First-principles data

Formula, Case, Functional, Remark, ¹⁷O C_Q [MHz]
low-density a-InGaZnO₄ model with ρ = 5.24 g·cm⁻³, "O atom (bonded to 1 In, 1 Ga and 1 Zn; 2.66 Å from the defect) at an O vacancy holding one H (charge -1; as H on metal; the missing O was bonded to 2 Ga and 2 Zn; nearest metals Ga at 1.8 Å, Zn at 2.5 Å, Ga at 2.9 Å, In at 3.3 Å and Zn at 3.5 Å)", LAK on r²SCAN geometries, "such values missed their lab check; a learned potential made the glass; it may ionize in a larger cell; metals trap two of the electrons, and in HSE06 such forms are almost never as stable as charge +1; includes a lasting rearrangement of the glass", 4.94